Calculated properties

Calculations on B$_{2}$F$_{10}$Li$_{3}$Na (C2/m) (-0.5% isotropic strain within the (001) plane) with HISS (remark: without LO-TO splitting) yield a highest zone-center phonon frequency of 1137 cm-1.
Calculations on CoCu$_{3}$Pt$_{2}$ (Cmcm) with GGA-PBEsol yield a density of states within about 0.4 eV of the Fermi level of 0.889 states/eV per atom, a spin polarisation near the Fermi level of -43.14 %, a shear modulus (Hill average) of 69.60 GPa, a Young's modulus (Hill average) of 188.0 GPa, a highest zone-centre vibration of the computed cell of 251.2 cm⁻¹ and a largest spin moment on one atom of 1.512 μB.
With DD-r2SCANH, we obtain for Br$_{2}$ClY (C2/m) ((001) biaxial strain, ε$_{∥}$ = +2.25%, ε$_{⊥}$ = 0) a calculated smallest direct gap of 7.238 eV.
With HSE, we obtain for L12 FePt$_{3}$ (Pm$\bar{3}$m) (remark: not the ground state; without LO-TO splitting) a highest zone-center phonon frequency of 189 cm-1.
With r²SCAN, we obtain for Hg$_{3}$Mg$_{3}$S$_{4}$Se$_{2}$ (P3m1) a density of 5.222 g/cm³, a mean distance to the nearest neighbour of 2.526 Å, a lattice constant a of 4.167 Å, a lattice constant c of 20.32 Å and a mean distance from the Mg site to its 4 nearest neighbours of 2.498 Å.
With GGA-PBEsol, we obtain for TiTa2Mo5 (I4/mmm) a lowest optical phonon at the zone centre (negative if imaginary) of 138.4 cm⁻¹, a resistivity from phonons at 300 K (in the basal plane) of 5.762 μΩ cm, a resistivity from phonons at 300 K (along c) of 5.684 μΩ cm, an electron-phonon coupling constant λ of 0.308 and an electrons' mean free path at 300 K of 12.47 nm.
With HSE06+D3, we obtain for SeTe$_{2}$ (P6$_{3}$mc) (under uniaxial strain of +1% in the [1$\bar{1}$00] direction) a lattice constant c of 12.62 Å, a density of 6.173 g/cm³, a mean distance to the nearest neighbour of 2.869 Å, a shortest distance from Te to its first shell of neighbours of 2.816 Å, a longest distance from Te to its first shell of neighbours of 2.983 Å and a mean transverse strain of -0.289 %.
With GGA-PBEsol, we obtain for Cd$_{2}$HgTe$_{4}$Zn (I$\bar{4}$) a bulk modulus of 44 GPa.